ordered Hf0.5Zr0.5O2 (space group Pc, #7), migration of the silver interstitial, an ordered alloy, path: the lowest for long-range travel along one line, charge +1
functional: r²SCAN
remark: not checked against measurements
migration barrier: 1.26 eV

c-Si, migration of the B(Si)–V(Si) pair, path: the lowest for long-range travel, charge 0
functional: HSE06
migration barrier: 2.55 eV

diffusion of the O vacancy in bulk monoclinic HfO2, charge +2
functional: PBEsol
remark: not checked against measurements; no finite-size charge correction
migration barrier: 0.77 eV

Ni5Al3 (space group Cmmm, #65), complex of one Ni atom on an Al site and one Al vacancy, with the a axis shorter than b
functional: r²SCAN
remark: this method missed its lab check on diffusion in compounds; a lower path may exist; a lower form of the defect may exist
migration barrier (along a): 2.07 eV
activation energy of diffusion, formation plus migration (along a, stoichiometric crystal at 300 °C): 4.09 eV
migration barrier (along b): 2.01 eV
activation energy of diffusion, formation plus migration (along b, stoichiometric crystal at 300 °C): 4.04 eV

C (space group Fd-3m, #227), migration of the chromium interstitial, path: the lowest for long-range travel, charge 0
functional: PBEsol
migration barrier: 3.40 eV

Ta2C (space group P-3m1, #164), migration of the copper interstitial
functional: PBEsol on r²SCAN geometries
remark: not checked against measurements
migration barrier (within the (001) plane): 3.29 eV
upper bound on the migration barrier (in all three dimensions): 4.44 eV
solution energy at the highest saddle (against bulk Cu): 7.33 eV

diffusion of the interstitial N along the Σ3 (111)[1-10] symmetric tilt grain boundary in CsCl-type NiAl
functional: PBEsol
remark: not checked against measurements
migration barrier (along [1-10]): 1.04 eV
migration barrier (along [11-2]): 1.04 eV
migration barrier in the easiest direction minus the bulk's: 0.53 eV
migration barrier in the easiest direction minus the bulk's, plus the segregation energy: -0.63 eV

TiSi2 (space group Fddd), Mo migration by the vacancy mechanism, on Ti's site, paired with a vacancy of Ti, axes a < b < c
functional: PBEsol on r²SCAN geometries
remark: not checked against measurements; activation energies built on it missed their lab check
migration barrier (in all three dimensions): 5.21 eV
top of the highest hop in which the guest moves (above the lowest guest-vacancy pair): 5.21 eV